Simulation summary

| Crystal | Space group | Method | R2SCAN gap with the coupling [eV] |
|---|---|---|---|
| NaSr₃Cl₇ | Cmcm, orthorhombic | r2SCAN + spin-orbit coupling | 5.35 |
| ordered RbNaTe₀.₅Se₀.₅ | P4mm, tetragonal | r2SCAN + spin-orbit coupling | 2.31 |
| In2GaF5 | C2/c | r2SCAN + spin-orbit coupling | 2.45 |
| AcAuSbH | P3m1, trigonal | r2SCAN + spin-orbit coupling | 0.07 |
| C₂I₂F₄ | P2₁/c, monoclinic | r2SCAN + spin-orbit coupling | 3.04 |
| RbSeH·H₂O | Cmc2₁, orthorhombic | r2SCAN + spin-orbit coupling | 3.56 |
| C₅H₁₅NO₇P₂ | P1̄, triclinic | r2SCAN + spin-orbit coupling | 6.71 |
| LaHAt2 | P63/mmc | r2SCAN + spin-orbit coupling | 2.38 |
| Li2HgI4 | I-42m | r2SCAN + spin-orbit coupling | 2.14 |
| SrAu₂Se₂ | I4₁/amd, tetragonal | r2SCAN + spin-orbit coupling | 1.52 |
| C13H16N2O4 | P-1 | r2SCAN + spin-orbit coupling | 1.99 |
| NaAs | P2₁2₁2₁, orthorhombic | r2SCAN + spin-orbit coupling | 0.86 |